Calculated properties

Compound; System; Theory; Remark; Result
amorphous InGaZnO4 quenched at 3 K/ps; "In atom (bonded to 6 O; to 5 O without the defect; 3.51 Å from the defect) at an O vacancy (charge +2; the missing O was bonded to 2 In, 1 Ga and 1 Zn; nearest metals In at 2.0 Å, Zn at 2.1 Å, Ga at 2.3 Å, In at 2.8 Å and In at 2.8 Å)"; LAK on r²SCAN geometries; "such values missed their lab check, which had only other elements; a learned potential made the glass; includes a lasting rearrangement of the glass"; ¹¹⁵In NMR quadrupolar coupling parameter C_Q 227 MHz
SO2 on α-quartz SiO2(0001) with 9.7 geminal silanols per nm²; associative (non-dissociative) adsorption at 0.70 nm⁻²; r²SCAN+rVV10; -; "total Bader charge summed over the adsorbate atoms, net of nuclear charge -0.04 e; ΔE_vac on adsorption -0.19 eV"